| Compound | Theory | Remark | Shortest Re–Re interatomic distance [Å] |
|---|---|---|---|
| [11̄00] symmetric tilt grain boundary with boundary plane (224̄1) in hcp Re | r2SCAN | a lower structure may exist | 2.53 |